crystal & space group & functional & m$_{h}$* along the heaviest direction [mₑ] & VB1–VB2 splitting at the VBM [eV] & smallest direct gap between the first and second conduction bands near the band edge [eV] & smallest energy separation to the next band among states near the valence band maximum [eV] & magnitude of the exchange splitting of the conduction band edge [eV] & absolute VBM offset between spin channels [eV] \\
\hline
YLiS$_{2}$ & I4$_{1}$/amd, tetragonal & r2SCAN & 0.97 & 0.06 & 0.00 & 0.00 & 0.00 & 0.00 \\